Compound, Space group, Case, Functional, Remark, Result
CaBi2F12, No. 2, -, r2SCAN+rVV10, -, average self-force constant of Ca 143 N/m; average self-force constant of Bi 651 N/m; average self-force constant of F 131 N/m
In2GeSe, No. 122, T = 300 K, r2SCAN+rVV10, -, phonon thermal conductivity 6.4 W/mK; lattice thermal conductivity κ_pure of isotopically pure material 6.5 W/mK; κL at 100 nm grain size 3.1 W/mK; phonon thermal diffusivity Dph 4.7 mm²/s; CV per unit volume 1.36 MJ/(m³ K); heat-capacity-weighted relative anharmonic linewidth (% of phonon frequency) 1.6
α-CoV2O6, No. 12, -, PBEsol+U, -, highest polar LO phonon frequency 941 cm^-1
ZnAuF6, No. 14, -, DFT (r2SCAN), -, mean phonon frequency ⟨ω⟩ for Zn atoms 185 cm^-1; mean phonon frequency ⟨ω⟩ for Au atoms 169 cm^-1; mean phonon frequency ⟨ω⟩ for F atoms 290 cm^-1
Ca2MgO3, No. 71, -, DFT (r2SCAN), has imaginary modes, maximum imaginary frequency in the phonon spectrum (given as negative) -35 cm^-1; highest phonon frequency ω_max 627 cm^-1; highest zone-centre LO frequency 627 cm^-1
Dy2O2(CN2), No. 164, n-type carriers, hybrid DFT (HSE06), -, "S (600 K, doping 1e+18 cm⁻³) -552 μV K⁻¹; S (600 K, doping 1e+19 cm⁻³) -355 μV K⁻¹; S (600 K, doping 1e+20 cm⁻³) -173 μV K⁻¹; S (600 K, doping 1e+21 cm⁻³) -71 μV K⁻¹"
MgGa2SiAs4, I-42m, -, DFT (r2SCAN), signs depend on the cell's orientation, piezoelectric coefficient d14 1.1 pC/N; piezoelectric coefficient d36 1.2 pC/N
AgGa(SO4)2, C2/m, electrons, r2SCAN+SOC, -, maximum PF/τ at 300 K 2.9 ×10¹⁰ W/(m K² s); maximum PF/τ at 600 K 8.1 ×10¹⁰ W/(m K² s); maximum PF/τ at 900 K 15 ×10¹⁰ W/(m K² s)